DFT results

## tetragonal InRu<sub>3</sub>Y<sub>4</sub> (space group P4/mmm)
DFT (PBEsol) results
bulk modulus: 107 GPa